crystal  space group  case  functional  result
monoclinic C5H5BO4  P21/c, no. 14  -  rVV10  calculated E_g^dir 2.373 eV
orthorhombic BaSc4O7  Pmn21, no. 31  keeping the BaGa4O7 lattice  PBE0  calculated E_g^dir 6.738 eV; median energy of optical excitations 10.75 eV
rhombohedral CdH12TeO9  R3, no. 146  -  TASK  calculated E_g^dir 5.780 eV
monoclinic Sr2NiPdS4  C2/m, no. 12  -  evGW@r²SCAN  calculated E_g^dir 1.114 eV